Computed values

| crystal | symmetry | theory | electronic dielectric constant calculated with PBEsol |
|---|---|---|---|
| trigonal ZnHfN₂ | P3m1 | PBEsol, on the structure from r2SCANh | 8.40 |
| monoclinic NiWO₄ | P2/c | PBEsol, on the structure from r2SCAN+U | 8.85 |
| monoclinic Mn₂O(BO₃) | P2₁/c | PBEsol, on the structure from r2SCAN+U | 7.05 |
| γ-LiFeO₂ | I4₁/amd | PBEsol, on the structure from r2SCAN+U | 14.58 |
| triclinic ordered Sr₀.₅Ca₁.₅LaBiO₆ | P1 | PBEsol, on the structure from r2SCANh | 4.52 |
| sulvanite-type Cu₃TaTe₄ | - | PBEsol, on the structure from HSEsol | 9.39 |
| orthorhombic CdNpO₄ | Cmmm | PBEsol, on the structure from r2SCAN | 5.97 |
| orthorhombic LiMnPO₄ | Pnma | PBEsol, on the structure from r2SCAN+U | 3.33 |
| anti-Ruddlesden–Popper Ca₄As₂O | I4/mmm | PBEsol, on the structure from r2SCANh | 8.16 |